rev-vdW-DF2 predicts that Hf(HCl)CpNCl2 adsorbed on Hf/N-terminated HfN(100) (remark: an adsorbate's ring lies on the surface, and has nearly left its metal; some starts fell apart, so it may be short-lived) has a Hf–C bond length in the adsorbate of 2.53 Å, a Hf–H bond length in the adsorbate of 2.12 Å, a C–H bond length in the adsorbate of 1.15 Å, a maximum Hf-Cl bond length within the adsorbate of 2.88 Å, a Cl–H bond length in the adsorbate of 1.32 Å and a Hf–N bond length in the adsorbate of 1.89 Å.